ScVWO7 (space group P213) / DFT-r2SCAN / magnetic moment 0.00 μB per atom
Co4CuC4 (space group P-3m1) / DFT-r2SCAN (remark: the magnetic order is undecided) / magnetic moment 0.00 μB per atom
Nb₄ZnSi₇ (space group C2) / DFT-r2SCAN / magnetic moment 0.00 μB per atom
Ga8As7N (space group F-43m) / DFT-r2SCAN / magnetic moment 0.00 μB per atom
LiAg2AsO4 (space group P-42c) / DFT-r2SCAN / magnetic moment 0.00 μB per atom
Ni₅GeO₄(BO₃)₂ (space group P2₁/c) / r2SCAN+U / magnetic moment 0.00 μB per atom
Cr₄Si₃ (space group R-3) / DFT-r2SCAN / magnetic moment 0.80 μB per atom
SiAs₂Te₄ (space group R-3m) / optB86b-vdW / magnetic moment 0.00 μB per atom
Zn₂SnAs₂Te (space group P3m1) / r2SCAN+rVV10 / magnetic moment 0.00 μB per atom
Hf₂TiO₅ (space group P1) / r2SCAN+U / magnetic moment 0.00 μB per atom
Ti₄Mn₄N (space group P4/mmm) / DFT-r2SCAN (remark: the magnetic order is undecided) / magnetic moment 0.00 μB per atom
V₅Mn₂Zn₃ (space group Pmma) / DFT-r2SCAN / magnetic moment 0.07 μB per atom
Mg₃TiO₅ (space group R-3m) / r2SCAN+rVV10 / magnetic moment 0.00 μB per atom
SrCaCo₄P₄ (space group P4/mmm) / DFT-r2SCAN (remark: the magnetic order is undecided) / magnetic moment 0.27 μB per atom
TcTe₂O₆ (space group I4cm) / DFT-HSE06 / magnetic moment 0.00 μB per atom
CaCrSb (space group P-62m) / r2SCAN+rVV10 / magnetic moment 0.00 μB per atom
AgMo(PO₄)F₂ (space group P2₁/m) / r2SCAN+rVV10 / magnetic moment 0.00 μB per atom
GaSn₃As₅ (space group P3m1) / r2SCAN+rVV10 / magnetic moment 0.00 μB per atom
Fe₂CrVO₆ (space group R3) / r2SCAN+U / magnetic moment 0.50 μB per atom
Mn2GaPo (space group I4/mmm) / DFT-r2SCAN / magnetic moment 0.00 μB per atom
ZrSn₂Se₆ (space group P3m1) / r2SCAN+rVV10 / magnetic moment 0.00 μB per atom
Ge3Se7 (space group C2221) / r2SCAN+rVV10 / magnetic moment 0.00 μB per atom
rock-salt LiBr / r2SCAN+rVV10 / magnetic moment 0.00 μB per atom
SrMn4Al2Ge4 (space group I4/mmm) / DFT-r2SCAN / magnetic moment 0.00 μB per atom
HoCCl6 (space group P-31m) / r2SCAN+rVV10 (remark: 4f moments left out) / magnetic moment 0.00 μB per atom
HgC4F6 (space group P-1) / rev-vdW-DF2 / magnetic moment 0.00 μB per atom
Cu₄GeO₆ (space group C222) / r2SCAN+U / magnetic moment 0.00 μB per atom
Ta₇Ir₆Cu (space group P4/mmm) / DFT-r2SCAN / magnetic moment 0.00 μB per atom
MgBe₈C₃N₂ (space group I-4m2) / r2SCAN+rVV10 / magnetic moment 0.00 μB per atom
CaMo₄Au₂ (space group Amm2) / DFT-r2SCAN / magnetic moment 0.00 μB per atom
MgB₄O₇ (space group Cmcm) / r2SCAN+rVV10 / magnetic moment 0.00 μB per atom
Cr₂W₂O₉ (space group R-3c) / DFT-r2SCAN / magnetic moment 0.00 μB per atom